DFT results

[hybrid DFT (HSE06)] rhombohedral perovskite LaAlO3, As hopping between interstitial positions, path: the lowest for long-range travel, charge +3 (remark: an unconfirmed saddle; not checked against measurements): E_m = 1.38 eV
[DFT (PBEsol)] α-cristobalite SiO2(101) slab bearing 4.9 single silanols (≡Si-OH) per square nanometer of surface, band of the O-H stretch of weakly hydrogen-bonded OH bonded to Si (the lower in wavenumber of 2 such; one mode per cell) at the reacting site before the step O-SiMe3* + HfCl4 → O-HfCl3* + SiMe3Cl (earlier: SiMe3(NMe2) binds at O-H and loses NMe2 as HNMe2), cell area 1.6 nm² (remark: such values missed their lab check in r2SCAN+rVV10): harmonic frequency = 3506 1/cm
[DFT (r2SCAN)] amorphous In-Ga-Zn-O (In:Ga:Zn = 2:1:2), O atom (neighbours Zn at 2.05 Å (which has 4 O), In at 2.10 Å (4 O), In at 2.15 Å (6 O), In at 2.17 Å (4 O); 2.68 Å from the defect) at an O vacancy with one H 2.2 Å away (charge -1; as H on metal; the missing O was bonded to 3 In and 1 Ga; the metals nearest to the vacant site are Ga at 1.6 Å, In at 2.2 Å, In at 2.5 Å, In at 2.5 Å and Ga at 3.4 Å) (remark: such values missed their lab check; a learned potential made the glass; it may ionize in a larger cell; metals trap two of the electrons, and in HSE06 such forms are almost never as stable as charge +1): C_Q (e²qQ/h) of ¹⁷O = -1.67 MHz, η (EFG) = 0.14
[harmonic transition-state theory on RPBE//rev-vdW-DF2] reaction Ni(EtCp)2* → Ni(EtCp)* + (EtCp)* on Ni/Si-terminated NiSi(111) precovered with 2.6 H per nm², surface cell area 1.54 nm² (remark: DFT didn't follow the whole path; may be too fast, as any rise to the separated fragments isn't counted): log10 of the forward rate constant in s⁻¹ at 200 °C = -4.1, log10 of the forward rate constant in s⁻¹ at 300 °C = -1.1, log10 of the forward rate constant in s⁻¹ at 400 °C = 1.0
[DFT (PBEsol)] ZnSe in F-43m, in shear on (111) along [11-2], other stresses relaxed: true (Cauchy) shear stress when sheared by 21% = 3.07 GPa, true (Cauchy) shear stress when sheared by 24.5% = 3.32 GPa, true (Cauchy) shear stress when sheared by 28% = 3.54 GPa, true (Cauchy) shear stress when sheared by 31.5% = 3.72 GPa, true (Cauchy) shear stress when sheared by 35% = 3.89 GPa, true (Cauchy) shear stress when sheared by 38.5% = 4.05 GPa
[harmonic transition-state theory on RPBE//rev-vdW-DF2] reaction Ru(PhEt)(chd)* → Ru(PhEt)* + chd* on Ru(0001) precovered with 7.5 O per nm², 1.59 nm² cell, PhEt: ethylbenzene, chd: 1,3-cyclohexadiene (remark: the path may rise further; any barrier to entering the layer is left out; only an estimate, as no saddle converged; may be too fast, as any rise to the separated fragments isn't counted): common logarithm of the reaction probability per surface collision from the gas phase at 300 °C, layer blocking not included = -24.7
[DD-r2SCAN] diamond (C), Si substitutional complexed with a Be substitutional (SiC–BeC), minimum-energy configuration at every charge state: P_min (q = -1, E_F at VBM), lowest principal value of the elastic dipole tensor P_ij (P > 0 for expansion) = 19.6 eV, elastic dipole P_mid (intermediate eigenvalue, positive for outward expansion of the crystal), charge -1, E_F = VBM = 40.3 eV, largest elastic dipole eigenvalue at charge -1, Fermi energy at the valence-band maximum (positive if the lattice expands) = 40.3 eV
[HISS + one-dimensional multiphonon theory with HSE06 coupling] wurtzite AlN in P63mc, P on N's site, net spin 0 μB at charge +2 and 1 μB at charge +1, in a metastable form at charge +2 (remark: a lower electronic state was found; one vibration describes it poorly; such values missed their lab check badly, and real capture can be far faster): direct nonradiative multiphonon hole capture cross section at T = 300 K, initial charge state +1 = 5.6e-19 cm²
[rev-vdW-DF2] bare iridium (111) substrate, band of the scissor of CH2 bonded to C and Ir (one mode per cell) at the reacting site after the step ZnEt2 → ZnEt* + Et*, cell area 1.0 nm² (remark: such values missed their lab check in r2SCAN+rVV10; the product may have lower forms): harmonic frequency = 1384 1/cm
[HSE06 ΔSCF on r2SCAN+rVV10 geometries] bare monoclinic ZrO2(001), C atom (in CH3O; bonded to 3 H and O) of reacted MeOH (split into CH3O (on Zr) and H (on O)), coverage 0.93 per nm² (remark: its lab check passed, but had no case like this; the surface is metastable, as it has a lower form; other products may be lower): C 1s binding energy (referenced to the vacuum level of the adsorbate-free surface, calibrated to one measured line) = 291.74 eV
[DFT (r2SCAN)] P on Si's site with added H near the interface of nitrided SiO2 on the polar faces of 4H-SiC, nitrided SiO2/4H-SiC interface 1 (Si face, (0001)), 0.7 Å into the 4H-SiC (remark: one site in one model; not checked against measurements): passivation reaction energy referenced to H2 molecules, with the Fermi level at midgap of 4H-SiC (negative = exothermic) = -0.70 eV
[RPBE] cobalt on Al sites in the NiAl(110) / Ta-terminated WC-type TaN(0001) coincidence interface, one impurity atom per 1.51 nm², near-coincidence match of 13:20 surface cells, in-plane rotation 16.1°, misfit accommodated by straining TaN 1.5% and -0.6% (remark: not checked against measurements; an idealized interface, with no sites tried inside the TaN): lowest segregation energy, referenced to a substitutional site in bulk NiAl (negative values favour segregation) = -0.94 eV
[DD-PBE0 on HSE06 geometries] monoclinic HfO2 in P21/c, Al on Hf's site next to La on Hf's site, charge -1, spin 1/2, about C1 symmetry, nucleus: Hf with 7 O at 2.02 to 2.30 Å, 3.59 Å from the atom with the most spin (remark: this charge is never the stable one): N↑ − N↓ in the atom's Voronoi cell = -0.001 electrons
[DFT (r2SCAN)] extra yttrium atom in amorphous SiO2 with an OH content of one group per six Si atoms, q = +1 e, averaged over the simulation cells (remark: not checked against measurements; the glass is a bond-switching model; a lower path may be missing; a saddle is unconfirmed): overall barrier to travel 10 Å from the most stable position = 4.04 eV
[rev-vdW-DF2] CF2CCHCCF* → CCCHCCF2* + F* step on the (101) face of Al/Cu-terminated θ-CuAl2 (remark: this method missed its lab check; the surface itself rearranges): forward activation barrier from the adsorbed reactant = 0.61 eV, E_a,app (from the gas-phase reactant) = -3.21 eV
[r2SCAN+rVV10//rev-vdW-DF2] RhCl(CO)2 on the (211) surface of rhodium precovered with 7.5 CO species per nm², surface cell area 1.07 nm² (remark: the same calculation in rev-vdW-DF2 missed its lab check on clean surfaces; an adsorbed state may be short-lived; it may split as it lands; the slab's lower magnetic state isn't used): ΔΔE_ads vs. clean surface (positive = weaker binding) = 0.93 eV
[r2SCAN+rVV10] bare Mo(110) slab, surface Mo atom (bonded to 10 Mo, and to 2 C of the adsorbate; level with the adsorbate-free surface's top heavy atom; one of 2 alike) beside intact adsorbed Mo(C6H6)2, surface coverage 0.89 nm⁻² (remark: partly dissociated, with a bond stretched by over 18%): shortest Mo-Mo bond distance = 2.63 angstrom, upper end of the Mo–Mo bond-length range = 3.15 angstrom, closest Mo–C contact distance to the adsorbate = 2.09 angstrom, length of the longest molybdenum–carbon bond to the adsorbed species = 2.29 angstrom
[transition-state theory on rev-vdW-DF2//r2SCAN+rVV10] hydroxylated α-Al2O3(0001), with 15.3 bridging OH per nm², reaction O-H* + (O)2Zr(C5H5)(NMe2)* → (O)3Zr(C5H5)* + HNMe2 (later ligand exchange; following O-H* + ZrCp(NMe2)3 → O-Zr(C5H5)(NMe2)2* + HNMe2 and then O-H* + O-Zr(C5H5)(NMe2)2* → (O)2Zr(C5H5)(NMe2)* + HNMe2; the grafted Zr is bonded to three O of the surface), 1.37 nm² cell (remark: r2SCAN+rVV10 missed its lab check on barriers; a higher saddle may lie on the way; the products lie above the transition state; the proton has already passed before the step; the saddle may be that of another motion; the starting fragment isn't quite the equation's): base-10 logarithm of the rate constant in s⁻¹ for crossing the activation barrier at 100 °C = 4.1, base-10 logarithm of the rate constant in s⁻¹ for crossing the activation barrier at 200 °C = 6.2, base-10 logarithm of the rate constant in s⁻¹ for crossing the activation barrier at 300 °C = 7.6, base-10 logarithm of the rate constant in s⁻¹ for crossing the activation barrier at 400 °C = 8.5
[r2SCAN+rVV10//rev-vdW-DF2] Ti(CH3)Cl3/Al3Ti(110) (Al-terminated, Al precoverage 17.1 nm⁻²), surface cell area 1.4 nm² (remark: the same calculation in rev-vdW-DF2 missed its lab check on clean surfaces; the clean surface was searched harder than the layer; it binds differently on the clean surface): ΔΔE_ads vs. clean surface (positive = weaker binding) = 1.91 eV
[DFT (r2SCAN)] amorphous Ga-Zn oxide (Ga:Zn = 1:2), O atom (bonded to 2 Ga and 1 Zn; 2.75 Å from the defect) at an O vacancy holding one H (charge +1; as H on metal; the missing O was bonded to 1 Ga and 2 Zn; nearest metals Ga at 1.7 Å, Zn at 2.0 Å, Zn at 2.1 Å, Ga at 3.0 Å and Zn at 3.4 Å) (remark: not checked against measurements; a learned potential made the glass; without the cell's charged background, about 0.2 eV higher per unit of positive charge; with the core hole its sign may differ): ΔE_B(O 1s, initial state) with respect to the pristine-film O average = 0.18 eV, initial-state O 1s core-level shift (CLS) from the same atom's binding energy in the pristine structure = 0.10 eV
[r2SCAN+rVV10] a single V adatom on W(110) (remark: functionals disagree on its spin): shortest distance to an W atom at the most stable adsorption site = 2.50 angstrom, height h at the preferred adsorption site, above the top atom of the clean surface = 1.91 angstrom, net atomic charge from Bader analysis at the most stable site = 0.47 e, absolute Hirshfeld spin moment of the adatom at its most stable site = 2.20 μB
[B3LYP-D4/C-PCM] second transition state of NH3-aided water attack on the SiO2 model cluster Si(OSiH3)3-OSiH3 in aqueous solution (Si–O cleavage pathway), 3 further explicit waters, etchant at 1 mol/L, associative path; at this point: Si-O breaks: Si–O_LG distance (LG: leaving group) = 2.382 angstrom, magnitude of the unstable-mode frequency = 150 1/cm
[LC-ωPBE] Si0.75Ge0.25(110)/SiO2 interface with Si0.75Ge0.25 pseudomorphically strained to Si, Si dangling bond (backed by three Si, a centre of the Pb family) near the interface, 0.7 Å into the Si0.75Ge0.25 from interface 2, total charge 0, reaction: Si• + H2O → Si-OH + H (remark: one path at one site in one model; the bonds that change differ from those named; the released atom ends up bonded, not free; the products have a lower arrangement; not checked against measurements): final-state energy relative to the isolated neutral dangling bond and gas-phase H2O = 0.80 eV
[HSE06 ΔSCF on r2SCAN+rVV10 geometries] clean β-Si3N4(0001) surface, C atom (in C2F2; bonded to F and C, and to N of the surface) of reacted hexafluorobutadiene (split into C2F3 (on N and Si), C2F2 (on N and Si) and F (on Si)), surface coverage 0.67 nm⁻² (remark: not checked against measurements; the surface is metastable, as it has a lower form; other products may be lower): chemical shift ΔE_b of the carbon 1s binding energy relative to carbon bonded to 2 fluorine atoms and to carbon in C4F6 vapour = -2.90 eV